Computed values

Calculations on VRh (Pm-3m) with DFT-HSE06 yield a formation energy of -0.50 eV/atom.